Simulation summary

P63/mmc Ru(10-10) on Im-3 IrAs3(100)
functional: r2SCAN+rVV10
remark: this method failed a lab check: work of separation
interfacial work of separation: 3.58 J m⁻²